Simulation summary

When an O atom (bonded to 2 In and 1 Ga at 1.82 to 2.16 Å) (the lower in coupling of 2 such) in amorphous InGaZnO4 generated with a cooling rate of 3 K/ps (undefected host, quenched structure no. 2) is calculated with HSE06 on r²SCAN geometries (remark: such values missed their lab check; a learned potential made the glass), the quadrupole coupling C_Q of ¹⁷O is 4.54 MHz.